amorphous Ga2O3, Ga atom (bonded to 5 O; 3.74 Å from the defect) at an O vacancy (charge +2; the missing O was bonded to 3 Ga; nearest metals Ga at 2.2 Å, Ga at 2.5 Å, Ga at 2.5 Å, Ga at 3.0 Å and Ga at 3.6 Å) by HSE06 on r²SCAN geometries (remark: such values missed their lab check; a learned potential made the glass; the sign means little, as η is near 1) -> quadrupole interaction constant C_Q of the ⁷¹Ga nucleus -5.7 MHz
indium gallium oxide (amorphous, 1 In per 2 Ga), Ga atom (bonded to 4 O; 3.09 Å from the defect) at an O vacancy with one H 2.3 Å away (charge -1; as H on metal; the missing O was bonded to 1 In and 3 Ga; the metals nearest to the vacant site are Ga at 1.6 Å, Ga at 1.7 Å, Ga at 2.3 Å, In at 2.7 Å and Ga at 3.3 Å) by HSE06 on r²SCAN geometries (remark: such values missed their lab check; a learned potential made the glass; metals trap two of the electrons, and in HSE06 such forms are almost never as stable as charge +1) -> quadrupole interaction constant C_Q of the ⁷¹Ga nucleus 14.9 MHz
amorphous Ga-Zn oxide (Ga:Zn = 2:1), Ga atom (neighbours O at 1.83, 1.86 and 1.90 Å; H at 1.58 Å; nearest metal Ga at 3.10 Å; 1.58 Å from the defect) at an O vacancy holding two H (charge +2; as one H on metal and a hydroxyl; the missing O was bonded to 2 Ga and 2 Zn; nearest metals Ga at 1.7 Å, Ga at 2.3 Å, Zn at 2.4 Å, Zn at 2.5 Å and Ga at 3.5 Å) by LAK on r²SCAN geometries (remark: such values missed their lab check; a learned potential made the glass; the sign means little, as η is near 1) -> quadrupole interaction constant C_Q of the ⁷¹Ga nucleus 21.7 MHz, quadrupolar asymmetry 0.90
indium gallium oxide (amorphous, 1 In per 5 Ga), Ga atom (neighbours O at 1.82, 1.83 and 1.86 Å; H at 1.61 Å; nearest metal Ga at 3.02 Å; 1.61 Å from the defect) at an O vacancy holding one H (charge +1; as H on metal; the missing O was bonded to 1 In and 2 Ga; nearest metals Ga at 1.7 Å, In at 2.1 Å, Ga at 2.3 Å, Ga at 3.2 Å and Ga at 3.4 Å) by HSE06 on r²SCAN geometries (remark: such values missed their lab check; a learned potential made the glass) -> quadrupole interaction constant C_Q of the ⁷¹Ga nucleus -17.8 MHz, quadrupolar asymmetry 0.77
gallium zinc oxide (amorphous, 5 Ga per 1 Zn), Ga atom (bonded to 4 O at 1.83 to 1.84 Å), defect-free, melt-quenched sample 6 by LAK on r²SCAN geometries (remark: such values missed their lab check; a learned potential made the glass) -> quadrupole interaction constant C_Q of the ⁷¹Ga nucleus 11.9 MHz